Q: What does r2SCAN meta-GGA give for cesium uranyl chloride in C2/m (remark: doubtful: two programs disagree under PBEsol)?
A: The min. Cs–1NN distance is 3.293 Å.

Task: estimate the HSE06 hybrid DFT result for LiCsTeBr₄Cl₂ in C2.
Answer: min. Cs–1NN distance 3.464 Å and largest Cs–ligand distance in the first coordination shell 3.712 Å

Q: What does HSE06 hybrid DFT give for Cs2H2Te in C2/c?
A: The min. Cs–1NN distance is 3.660 Å and the largest Cs–ligand distance in the first coordination shell is 4.602 Å.